Calculated properties

BaLaAl2O6 (space group Fm-3m)
functional: r²SCAN
electronic DOS in a window of about ±0.4 eV centered on the Fermi energy: 0.627 states/eV per atom